amorphous In-Ga oxide (In:Ga = 3:1), O atom (bonded to 2 In and 1 Ga; 2.89 Å from the defect) (the lower in shift of 2 such) at an O vacancy holding one H (charge -1; as H on metal; the missing O was bonded to 1 In and 2 Ga; nearest metals Ga at 1.8 Å, In at 2.0 Å, Ga at 2.7 Å, Ga at 3.0 Å and Ga at 3.5 Å) by DFT (r2SCAN) (remark: not checked against measurements; a learned potential made the glass; it may ionize in a larger cell; metals trap two of the electrons, and in HSE06 such forms are almost never as stable as charge +1; without the cell's charged background, about 0.2 eV higher per unit of positive charge; with the core hole its sign may differ) -> O 1s BE shift (initial state only) vs. mean O BE of the defect-free film -0.69 eV, initial-state contribution to the O 1s binding energy shift, referenced to the same atom with no defect present -0.10 eV
hydrogen interstitial (H_i) in a-In-Ga-Zn-O with In:Ga:Zn = 1:4:1, 174-atom supercell, sample 2 by DFT (r2SCAN) (remark: a learned potential made the glass; the activation energy is too high, to judge by measurements) -> migration energy for long-range transport measured from the global-minimum site, charge state +1 1.38 eV
interstitial H at the coincidence interface of tetragonal MoSi2(110) with Ru(0001), 1.24 nm² of interface per solute atom, supercell with 7:19 surface cells, rotation angle 4.2°, in-plane strains in Ru of 1.6% and 1.3% by DFT (r2SCAN) (remark: not checked against measurements; an idealized interface, with no sites tried inside the Ru) -> most negative segregation energy from an interstitial site in bulk MoSi2 (negative if segregation is favoured) -1.05 eV
amorphous ternary oxide containing indium and gallium in a mole ratio of 1 to 5, O vacancy holding one H (charge 0; as H on metal; the missing O was bonded to 3 Ga; nearest metals Ga at 1.8 Å, Ga at 2.0 Å, Ga at 2.7 Å, Ga at 3.1 Å and Ga at 3.4 Å) by LAK on r2SCAN geometries (remark: not checked against measurements; a learned potential made the glass; this form is never the stable one in HSE06) -> second-moment width √M2 of the full In, Ga and H ESR hyperfine envelope 119.6 mT, overall ESR hyperfine broadening from In, Ga and H nuclei (standard deviation σ, single dominant nucleus excluded) 17.2 mT, spin participation ratio (as a fraction of a cell of about 180 atoms) 0.026
MgO (Fm-3m), As on O's site, charge +1, 2 unpaired electrons, no free-carrier scattering, 1e20 defects/cm³ by r2SCAN + T-matrix and Boltzmann transport (remark: this method missed its lab check on dopants that give free carriers; the defect's scattering is probably a little low; leaves out scattering by the defect's spin or reorientation) -> defect contribution to the mean phonon scattering rate at 2 THz 2.0 ns⁻¹, defect contribution to the mean phonon scattering rate at 3 THz 14 ns⁻¹, defect contribution to the mean phonon scattering rate at 4 THz 220 ns⁻¹, defect contribution to the mean phonon scattering rate at 6 THz 210 ns⁻¹, defect contribution to the mean phonon scattering rate at 8 THz 210 ns⁻¹, defect contribution to the mean phonon scattering rate at 12 THz 270 ns⁻¹
Li4Ba3Sb4 (Immm), r2SCAN structure, axes a < b < c by LAK + Boltzmann transport with a constant mean free path (remark: the same calculation in r2SCAN missed its lab check; without dispersion, so weakly bound layers or chains may lie too far apart; its Fermi surface is small, so slight doping could change this greatly; it has a gap, or nearly one, in some functional, so may be no metal; so anisotropic that a polycrystal's value can lie far from the mean; numerically unsure, as it hardly conducts in one direction) -> nH(295 K) from the magnitude of the mean Hall coefficient 0.00331 ×10²² cm⁻³
the reaction Al(N(CH3)2)2(Cp)* → Al(N(CH3)2)(Cp)* + N(CH3)2* on Al-terminated γ-TiAl(110) by harmonic transition-state theory on optB88-vdW//rev-vdW-DF2 (remark: the same calculation in rev-vdW-DF2 missed its lab check on barriers) -> log10 k_fwd (s⁻¹) at 200 °C 9.2, log10 k_fwd (s⁻¹) at 300 °C 9.9, log10 k_fwd (s⁻¹) at 400 °C 10.4, log10 of the site-normalized backward rate constant in s⁻¹ at unit coverages, 300 °C 6.1, log₁₀ of the surface reaction probability per collision from the gas phase at 300 °C 0.0
CrB-type yttrium monosilicide (Cmcm) by r2SCAN + spin-orbit coupling (remark: not checked against measurements) -> e-ph coupling constant 0.267, a-axis transport EPC constant 0.288, electron–phonon transport coupling parameter λtr for current along b 0.278, c-axis transport electron–phonon coupling constant 0.336, ω_log 22.4 meV
Al(CH2CHCH2)Cl2* → AlCl2* + CH2CHCH2* on Al/Co-terminated CoAl(110) by rev-vdW-DF2 (remark: this method puts whole depositions too far uphill) -> reaction energy at infinite separation of the adsorbed species -0.11 eV
adsorbate-free Al(111), surface Al atom (bonded to 6 Al, and to F of the adsorbate; 0.3 Å above the adsorbate-free surface's top heavy atom; one of 2 alike) beside reacted WF6 (split into F5W (on Al) and F (on Al)), adsorbate coverage of 0.91 per nm² by r2SCAN ΔSCF on r2SCAN+rVV10 geometries (remark: its lab check passed, but had no case like this; other products may be lower) -> binding energy of the Al 2p3/2 photoemission line (zero at the Fermi level, calibrated using one measured line) 73.18 eV, ΔEB(Al 2p3/2) relative to the substrate line 0.53 eV, initial-state contribution to the Al 2p3/2 core-level shift relative to the substrate peak 0.35 eV, final-state component of the Al 2p3/2 CLS (referenced to the substrate line) 0.18 eV
gas-phase reaction [Hf(OiPr)4]2 → 2 Hf(OiPr)4 by ωB97M-V//PBE0-D3(BJ) (remark: not checked against measurements) -> ΔH_diss at 298 K 176.0 kJ mol⁻¹, Gibbs free energy of reaction at 298 K and 1 bar 83 kJ mol⁻¹, Gibbs free energy of reaction at 500 K and 1 bar 21 kJ mol⁻¹, Gibbs free energy of reaction at 700 K and 1 bar -39 kJ mol⁻¹
reaction of Ni(CH2CHCH2)2 with HCl to form Ni(CH2CHCH2)Cl and CH3CHCH2 in the gas phase by ωB97M-V//ωB97X-D3(BJ) (remark: this method missed its lab check on activation energies) -> 298 K activation enthalpy for the singlet channel measured from the separated-reactant asymptote 40.7 kJ mol⁻¹
clean ruthenium (0001) surface, reaction HfI4 → HfI3* + I* at a full inhibitor layer of acetylacetone (enol) (bound by Hacac → C5H7O2* + ½ H2; 2.5 per nm²), 1.57 nm² supercell, gas pressure 10 Pa by transition-state theory on rev-vdW-DF2//r2SCAN+rVV10 (remark: not checked against measurements; from a constrained structure, not a true saddle; the inhibitors move aside, over an unknown barrier; with estimated vibrations) -> log10(forward TOF / s⁻¹) at 250 °C, without the back reaction 3.9
Re(0001) at a terrace loading of 3.8 Br/nm², etch step *ReBr2 + *Br → ReBr3(g) (the Re is an adatom, and takes Br from the terrace), surface unit cell of 1.05 nm² by r2SCAN+rVV10 (remark: not checked against measurements; other bonds change too; the open-shell product is less sure) -> ΔE_rxn (to separated products) 6.57 eV, desorption energy (E_des) of the gas-phase product 5.67 eV, desorption energy of the gaseous product from its lowest adsorbed form found 5.87 eV
a-TiO2 with an OH site density of 4.1 sites/nm², reaction O-H* + HfCl4 → O-HfCl3* + HCl at a full inhibitor layer of trimethoxy(propyl)silane (bound by Si(nPr)(OMe)3 + H* → SiC5H13O2* + CH4O; 2.0 per nm²), less one molecule per cell,, 1.46 nm² supercell, gas pressure 10 Pa by transition-state theory on rev-vdW-DF2//r2SCAN+rVV10 (remark: not checked against measurements; an unconfirmed saddle; one patch of a glass that a learned potential made; with estimated vibrations) -> activation energy of the reaction from the adsorbed state, from the local Arrhenius slope at 250 °C 0.59 eV, log10 of the surface reaction rate constant relative to the adsorbed state, k in s⁻¹, T = 250 °C 7.5, log10 of the backward rate constant (s⁻¹) at 250 °C 12.5, log10 of the fraction of impinging molecules that react at 250 °C 0.0
Al0.75Sc0.25N in the flat-layer P6_3/mmc-type hexagonal structure (planarity imposed), 4.17% of cation sites occupied by Lu, 0 GPa, Al34Sc12Lu2N48 quasirandom supercell, single configuration by HSE06 on r2SCAN+rVV10 geometries (remark: not checked against measurements) -> valence band offset relative to the wurtzite phase (anion-aligned) 1.38 eV, CBM relative to wurtzite CBM (aligned at the anions) -0.44 eV
gaseous Rh(dmae), name: (2-dimethylaminoethoxo)rhodium by PBE0-D3(BJ)//ωB97X-D3(BJ) (remark: a ground state's spin is unsure) -> singlet-to-triplet electronic energy change 0.00 eV
splitting of a free WOI2 molecule into neutral WOI and I fragments by CCSD(T)//ωB97X-D3(BJ) (remark: not checked against measurements; some of this molecule's thresholds have a large triples correction) -> bond dissociation energy D_0 3.29 eV
monoclinic hafnium(IV) oxide, P replacing O, O site with 4 Hf ligands, mean bond length 2.20 Å, net spin moment 0 μB when the charge is +3 and 1 μB when it is +2, metastable geometry at charge +2 by HISS (remark: it has rearranged away from the named sites; one charge is never the lowest (negative U); the host also self-traps holes; such values missed their lab check) -> vertical luminescence energy for valence-band hole capture, initial defect charge +2 3.90 eV, E_opt (vertical), hole photoionization to the valence band from charge +3 6.29 eV
isolated neutral Cr–Ni diatomic system, lowest-lying state found, unrestricted orbitals by scalar-relativistic r2SCAN -> net number of unpaired electrons at 1.2 Å 4, net number of unpaired electrons at 1.3 Å 4, net number of unpaired electrons at 1.4 Å 4, net number of unpaired electrons at 1.5 Å 4, net number of unpaired electrons at 1.6 Å 4
2H-MoS2 (P63/mmc), N on S's site next to O on S's site, 2H polytype, at the measured lattice, charge -1, atom: Mo with 1 N at 2.02 Å, 1 O at 2.08 Å and 4 S at 2.41 to 2.42 Å, 2.0 Å from the defect by DFT (r2SCAN) -> ground-state q_Bader(Mo) 1.50 e, Δq_Bader(Mo) relative to the pristine bulk 0.24 e
reconstructed hydroxylated hexagonal La2O3(0001) with OH groups after adsorption of 1.7 HCl/nm², surface unit cell of 1.20 nm² by r2SCAN+rVV10 (remark: a rebuilt layer, which a real surface needn't reach; from a provisional projection) -> mean Cl-La ICOHP for added Cl bonded to 2 La -2.17 eV, ⟨ICOBI⟩(Cl–La), added Cl, CN_La = 2 0.35
the reaction CH3CH2NHCH3* → CH3NHCH2CH2* + H* on Ni/Si-terminated NiSi(111) by optB88-vdW//rev-vdW-DF2 (remark: not checked against measurements) -> reaction energy at infinite separation of the adsorbed species -0.49 eV
gaseous Sc(SiMe3)Cl2, name: dichloro(trimethylsilyl)scandium by ωB97M-V//ωB97X-D3(BJ) -> proportion of Si 3p character in the vertically ionised molecular orbital 44 %, proportion of Sc 3d character in the vertically ionised molecular orbital 15 %, proportion of Sc 4s character in the vertically ionised molecular orbital 10 %, proportion of C 2p character in the vertically ionised molecular orbital 10 %, proportion of H 1s character in the vertically ionised molecular orbital 7 %, proportion of the orbital vacated on vertical ionisation lying outside the occupied shells of the free atoms 8 %
SrAu2 (Imma), r2SCAN structure, axes a < b < c by LAK -> average Fermi velocity 9.05 ×10⁵ m/s
atomic H adsorbed on GaN(10-10), with one F on each top Ga and one H on each top N, 1.01 adsorbates per nm² by r2SCAN+rVV10 (remark: a self-trapped state could be lower; the gap nearly closes, so it's sensitive to the cell and method) -> shortest H-F bond length between adsorbate and surface 1.15 Å
AlN in the flat-layer P6_3/mmc-type hexagonal structure (planarity imposed), 16.7% of cation sites occupied by Sc, on a wurtzite-phase (0001) template at -3% epitaxial strain, single quasirandom Al40Sc8N48 supercell by HSE06 on r2SCAN+rVV10 geometries (remark: not checked against measurements) -> film energy relative to the wurtzite-type film 580.1 meV per formula unit
bare Ge(100), with buckled dimers (p(2×2)), O atom (bonded to H and C; donating an H bond to O) of intact adsorbed acetylacetone (enol), coverage 0.78 per nm² by r2SCAN on r2SCAN+rVV10 geometries -> Bader atomic charge q(O) in the electronic ground state -1.17 e, net Bader charge of the core-ionized oxygen atom, core-hole charge included -0.93 e, Bader electrons gained by the adsorbate upon core-hole creation (overestimates the charge transfer) 0.36
initially bare bixbyite Y2O3(111), after adsorbing 9.3 HCl per nm², 1.94 nm² cell by r2SCAN+rVV10 (remark: a rebuilt layer, which a real surface needn't reach; from a provisional projection) -> mean H-O ICOHP for added H bonded to 1 O -9.15 eV, ⟨ICOBI⟩(H–O), added H, CN_O = 1 0.75
the gas-phase dissociative ionization e⁻ + SiH2I2 → SiH2I⁺ + I + 2 e⁻ by PBE0-D3(BJ)//ωB97X-D3(BJ) (remark: not checked against measurements) -> thermodynamic threshold (T = 0 K) 10.78 eV
PtF5 adsorbed on Si-terminated PtSi(011) (axes b < a < c) by rev-vdW-DF2 (remark: some starts fell apart, so it may be short-lived) -> minimum Pt-Pt bond length between adsorbate and surface 2.71 Å, minimum adsorbate–surface F–Si distance 1.68 Å, d_max(Pt-F) within the adsorbate 2.26 Å
indium gallium zinc oxide (P2/m), Zn–N complex (Zn(Ga)–N(O)), Ga and Zn ordered in rows, charge +1, spin 1/2, on the O site with 2 Ga and 2 Zn at a mean 1.99 Å, about Cs symmetry, nucleus: Zn with 4 O at 1.98 to 2.20 Å and 1 N at 2.20 Å, 2.2 Å from the atom with the most spin, mean of 2 alike by hybrid DFT (HSE06) (remark: this charge is never the stable one) -> ⁶⁷Zn electric quadrupole coupling e²qQ/h 20.4 MHz, quadrupolar asymmetry parameter ηQ 0.43, spin-up minus spin-down electron count in the atom's Voronoi cell 0.030 electrons, integrated s spin density inside the atomic PAW sphere 0.003 electrons, spin-up minus spin-down p occupation in the atom's PAW sphere 0.010 electrons, Nd↑ − Nd↓ in the atom's PAW sphere 0.013 electrons